[PBEsol] Si: the Si(001) surface with 2 F and 2 O added, structure 0649e8: relative energy (starting structure = 0) = -1.74 eV